First-principles data

According to PBEsol, Cs4Ca2Te3S (No. 8) has a formation enthalpy of -1.30 eV per atom.

According to HSE06, Nb3CoAl3Ga2 (No. 189) has a formation enthalpy of -0.38 eV per atom.

At the MACE-MPA-0 (machine-learned potential) level, NaSnH (No. 11) shows a formation enthalpy of -0.13 eV per atom.

According to rVV10, Ag2Ga2SSe3 (R3m) has a formation enthalpy of -0.07 eV per atom.

According to PBEsol, Cs2Ag2HfSeS3 (No. 1) has a formation enthalpy of -1.06 eV per atom.

According to rVV10, Ag2HOCl (No. 99) has a formation enthalpy of -0.55 eV per atom.

At the PBEsol level, Rb3Br2Cl (No. 63) shows a formation enthalpy of -1.88 eV per atom.

At the HSE06 level, B4N2AsP (Pm) shows a formation enthalpy of -0.15 eV per atom.

At the PET-OMAD-S (machine-learned potential) level, ordered WSi0.25Ge1.75 (No. 44) shows a formation enthalpy of -0.08 eV per atom.

At the r²SCAN level, CaMgPO4F (C2/c) shows a formation enthalpy of -3.23 eV per atom.

According to SCAN, CaPdZnGa2 (I-4m2) (remark: doubtful: it includes the strain energy of another functional's geometry) has a formation enthalpy of -0.59 eV per atom.

At the PBEsol level, CdZn3Te3S (No. 38) shows a formation enthalpy of -0.46 eV per atom.